PbAs2O2Te2 in R-3m
functional: rVV10
calculated smallest direct gap: 0.536 eV

Li4ZrCO6 in C2, #5, 16 GPa
functional: PBE0@PBE
calculated smallest direct gap: 7.118 eV